Computed values

HfVMn (Imma) was studied in DFT-r2SCAN, where its shear modulus equals 71.3 GPa, its Young's modulus equals 177 GPa, its Poisson ratio equals 0.24, its density equals 9.84 g/cm³, its hydrostatic bulk modulus equals 114 GPa and its universal anisotropy index equals 0.20.